Simulation summary

DFT-PBEsol predicts that the band of the symmetric Si-Cl stretch of Cl bonded to Si (mixed with the Si-Si stretch of SiH bonded to two Cl and Si; one mode per cell) at the reacting site after the step SiH2Cl2(g) → SiHCl2* + H* (at two neighbouring top atoms (bare Si and bare Si)) on otherwise H-passivated (111) surface of Si (1.2 nm² cell) (remark: the product may have lower forms) has a d_avg of the bonds involved in the stretching mode of 2.061 Å.